formula & space group & system & theory & remark & E$_{f}$ [eV] \\
\hline
SnGe$_{3}$Si$_{6}$ & Imm2 & neutral oxygen interstitial (O$_{i}$), 30-atom cell, from the pure elements & r2SCAN+rVV10 & - & -3.1 \\
PtSnS & Pca2$_{1}$ & neutral platinum vacancy (V$_{Pt}$), 24-atom cell, from the pure elements & r2SCAN meta-GGA & - & 3.0 \\
Y$_{2}$Co$_{4}$Si$_{3}$P & P4mm & neutral yttrium vacancy (V$_{Y}$) (next to 8 Co, 4 P and 4 Si), 40-atom cell, from the pure elements & r2SCAN meta-GGA & doubtful & 4.6 \\
Ca$_{3}$FeN$_{3}$ & P6$_{3}$/m & neutral nitrogen vacancy (V$_{N}$), 28-atom cell, from the pure elements & DFT (PBEsol) & - & 2.6 \\
La$_{2}$Pd$_{3}$AuSb$_{4}$ & P$\bar{4}$m2 & neutral antimony vacancy (V$_{Sb}$) (site 1 of 3), 30-atom cell, from the pure elements & PET-OMAD-S (machine-learned potential) & doubtful: it relaxed to a cell whose proportions differ from the given one's by over 8% & 0.9 \\
Ru$_{3}$CoNiAl$_{5}$ & P4mm & neutral nitrogen interstitial (N$_{i}$), 40-atom cell, from the pure elements & r2SCAN meta-GGA & - & 1.0 \\
Ca2SnS4 & Pbam & neutral H interstitial, 28-atom cell, from the pure elements & HSE06 hybrid DFT & doubtful: it includes the strain energy of another functional's geometry & 0.9 \\
Mg$_{2}$PdBi & P4/mmm & neutral palladium on the magnesium site (Pd$_{Mg}$), 32-atom cell, from the pure elements & MS1 & doubtful: it includes the strain energy of another functional's geometry & 0.4 \\
Ca$_{2}$PtAu & Fm$\bar{3}$m & neutral gold on the platinum site (Au$_{Pt}$), 32-atom cell, from the pure elements & PET-OMat-S (machine-learned potential) & - & 0.2 \\
InAlSe3 & Cmc21 & neutral In-on-Al antisite, 30-atom cell, from the pure elements & HSE06+D3(BJ) & doubtful: it includes the strain energy of another functional's geometry & 0.8 \\
CoPbO6At & P312, #149 & neutral F_i, 27-atom host supercell, chemical potentials taken from the elemental phases & HSE06 hybrid DFT & doubtful: it includes the strain energy of another functional's geometry & 0.9 \\
Sc$_{4}$Ga$_{3}$Ge & Pmm2 & neutral scandium vacancy (V$_{Sc}$) (next to 6 Ga and 1 Ge), 32-atom cell, from the pure elements & DFT (PBEsol) & - & 3.2 \\
Mg$_{3}$Cd$_{4}$ZnO$_{8}$ & Pmm2 & neutral oxygen vacancy (V$_{O}$) (next to 1 Cd and 5 Mg), 32-atom cell, from the pure elements & r2SCAN meta-GGA & - & 5.2 \\
BaV$_{2}$F$_{6}$ & P$\bar{3}$1m & neutral hydrogen interstitial (H$_{i}$), 27-atom cell, from the pure elements & r2SCAN+D3(BJ)-ATM & not the ground state; doubtful: it includes the strain energy of another functional's geometry & 0.7 \\
MgHf$_{4}$In$_{5}$ & P4/mmm & neutral hafnium vacancy (V$_{Hf}$) (site 2 of 2), 40-atom cell, from the pure elements & DFT (PBEsol) & - & 1.2 \\
Co$_{4}$InSe$_{8}$ & F$\bar{4}$3m & neutral selenium vacancy (V$_{Se}$) (4-fold site), 26-atom cell, from the pure elements & rMS-RPBEl & doubtful: it includes the strain energy of another functional's geometry & 1.4 \\
NbW & P4/nmm & neutral Nb-on-W antisite, 32-atom cell, W-rich & r2SCAN meta-GGA & - & 0.2 \\
InAsS$_{3}$ & - & neutral arsenic on the sulfur site (As$_{S}$) (next to 2 As and 1 In) in a sheet, 20-atom cell, from the pure elements & PBEsol+D3(BJ) & doubtful: it includes the strain energy of another functional's geometry & 1.5 \\
MnFeGa$_{2}$ & P4/mmm & neutral iron on the manganese site (Fe$_{Mn}$), 32-atom cell, from the pure elements & DFT (PBEsol) & - & 0.1 \\
Fe$_{6}$BSi$_{2}$ & P31m & neutral iron on the silicon site (Fe$_{Si}$), 27-atom cell, from the pure elements & r2SCAN meta-GGA & - & 1.6 \\
AuGaSe2 & Cc & neutral Au vacancy, 32-atom cell, from the pure elements & vdW-DF3-opt2 & doubtful: it includes the strain energy of another functional's geometry & 0.6 \\
Sn$_{3}$Si$_{5}$ & P$\bar{4}$m2 & neutral silicon on the tin site (Si$_{Sn}$) (site 1 of 2), 32-atom cell, Sn-rich & HSE06 hybrid DFT & doubtful: it includes the strain energy of another functional's geometry & -0.4 \\
Ta$_{2}$NbW$_{4}$ & Cm & neutral tungsten vacancy (V$_{W}$) (site 3 of 4), 28-atom cell, from the pure elements & r2SCAN meta-GGA & - & 4.1 \\
Zr4CoGa & P4/mcc & neutral Zr-on-Ga antisite, 24-atom cell, from the pure elements & r2SCAN+rVV10 & - & 2.0 \\